formula & space group & method & electron density-of-states effective mass [m₀] & effective density of states for electrons at T = 300 K [cm^-3] & separation between the lowest conduction band and the next one of the same spin [eV] & energy of the opposite-spin conduction band minimum above the CBM [eV] & mh [m₀] & effective hole mass for density of states calculations [m₀] \\
\hline
Tl2U2HfSe6 & C2/m & r²SCAN+rVV10 & 0.67 & 1.4e+19 & 0.18 & 0.30 & 1.4 & 1.9 \\